According to r2SCAN+rVV10, a freestanding HfO₂ membrane with (011) faces and 8 cation layers, derived from the polar oIII polymorph (Pca2_1) (polar axis: c, biaxial strain: -1.5%, adsorbates: none, face labels: by as-cut polarization) (remark: not checked against measurements; the film left that phase as it relaxed, and what it became depends on the search) has an eff. coordination no., cation layer 1 from the positive-polarization side of 5.7, an eff. coordination no., cation layer 2 from the positive-polarization side of 6.6, an eff. coordination no., cation layer 3 from the positive-polarization side of 6.5, an eff. coordination no., cation layer 4 from the positive-polarization side of 6.5, an eff. coordination no., cation layer 5 from the positive-polarization side of 6.5 and an eff. coordination no., cation layer 6 from the positive-polarization side of 6.5.
At the r2SCAN+rVV10 level, a freestanding (111)-oriented film of cubic ZrO₂ (P4̄3m, 5 cation layers thick) (at +1.5% biaxial strain, bare, held to its symmetry) (remark: not checked against measurements; keeps its phase only while its symmetry is held) shows a CN_eff (cation layer 1 from the higher-E_vac side) of 6.3, a CN_eff (cation layer 2 from the higher-E_vac side) of 7.2, a CN_eff (cation layer 3 from the higher-E_vac side) of 7.2, a CN_eff (cation layer 4 from the higher-E_vac side) of 7.2 and a CN_eff (cation layer 5 from the higher-E_vac side) of 6.2.
At the r2SCAN+rVV10 level, a slab model of the antipolar orthorhombic Pbca Hf₀.₅Zr₀.₅O₂ (010) surface (free-standing, 4 cation layers) (pristine surface, alternating planes of hafnium and zirconium, indexed using lattice parameters 10.0, 5.2 and 5.1 Å) (remark: not checked against measurements) shows an effective coordination number (ECoN) of cation layer 1, counted from the surface (average of the two surfaces) of 5.25 and an effective coordination number (ECoN) of cation layer 2, counted from the surface (average of the two surfaces) of 6.7.